DFT results

SrPd₂Pt₃ (space group No. 191) was studied in DFT-r2SCAN, where its bulk modulus B0 equals 158 GPa.

Within the study of doping limits (r²SCAN, against HSE06's band edges), Mg₂InTaO₆ (space group No. 146) is found to have an n-type pinning energy below the CBM of 1.79 eV, a p-type doping limit above the VBM of 2.07 eV and a lower of the n-type and p-type doping limits of 1.79 eV.

Within r²SCAN+rVV10, a neutral Te vacancy defect in La₈Ge₃Te₄S (space group No. 166) is found to have a vacancy-induced change in total magnetic moment of 0.00 μB.

Within DFT-r2SCAN, Ga₂AlN₃ (space group No. 44) is found to have an enthalpy of formation of -0.97 eV/atom.